- La₃AlCrS₇ (P2₁), (10-1) surface, terminated by S over S and La, from the bulk band edges: r2SCAN VBM depth below vacuum 4.60 eV
- 3R-MoSe2 (R3m), Se migration by the interstitial mechanism, path: the easiest: r2SCAN+rVV10 on a learned potential's paths diffusion barrier 1.05 eV
- Ba2NdSbO6 (R-3), Ba vacancy: r2SCAN with HSE06 band edges (remark: 4f levels left out) transition level ε(-/2-) measured from the VBM 1.05 eV, transition level ε(-/2-) measured down from the CBM 4.67 eV
- EuPdGa₃ (Cmcm), (110) surface, terminated by Ga over 2 Ga: r2SCAN local magnetic moment of the topmost Eu atoms 6.79 Bohr magnetons